DFT results

| Compound | System | Theory | Remark | Result |
|---|---|---|---|---|
| bare β-Si₃N₄ (10-10) surface | surface Si atom (bonded to 3 N, and to Br of the adsorbate; 0.2 Å above the adsorbate-free surface's top heavy atom) beside intact adsorbed HBr, coverage 0.76 per nm² | PBEsol ΔSCF on r2SCAN+rVV10 geometries | its lab check passed, but had no case like this; at best metastable, as a reacted form is lower | Si 2p3/2 binding energy (referenced to the vacuum level of the adsorbate-free surface, calibrated to one measured line) 108.12 eV; Si 2p3/2 BE shift from the substrate signal 0.85 eV |
| Cl/Si(100)-(2×1) (1 ML, one Cl per dimer atom) | surface Si atom (bonded to Cl and 2 Si, and to F of the adsorbate; 1.9 Å below the adsorbate-free surface's top heavy atom; one of 2 alike) beside reacted SF4 (split into F2S (with no bond to the surface) and 2 × F (on Si)), coverage 0.85 per nm² | PBEsol ΔSCF on r2SCAN+rVV10 geometries | its lab check passed, but had no case like this; other products may be lower | Si 2p3/2 binding energy (referenced to the vacuum level of the adsorbate-free surface, calibrated to one measured line) 106.80 eV; Si 2p3/2 BE shift from the substrate signal 1.79 eV |
| bare zinc-blende ZnS(110) | Si atom (bonded to N and 3 C) of intact adsorbed SiMe3(NMe2), coverage 0.82 per nm² | PBEsol ΔSCF on r2SCAN+rVV10 geometries | its lab check passed, but had no case like this | Si 2p3/2 binding energy (referenced to the vacuum level of the adsorbate-free surface, calibrated to one measured line) 106.28 eV |
| hydroxylated monoclinic (-111) HfO₂ with surface densities of 2.3 × 10¹⁴ cm⁻² terminal OH, 2.3 × 10¹⁴ cm⁻² bridging OH and 2.3 × 10¹⁴ cm⁻² H₂O | Si atom (in Cl4Si2; bonded to 3 Cl and Si) of reacted Si2Cl6 (split into Cl4Si2 (on O) and 2 × Cl (on Hf)), coverage 0.76 per nm² | PBEsol ΔSCF on r2SCAN+rVV10 geometries | its lab check passed, but had no case like this; other products may be lower | Si 2p3/2 binding energy (referenced to the vacuum level of the adsorbate-free surface, calibrated to one measured line) 107.26 eV |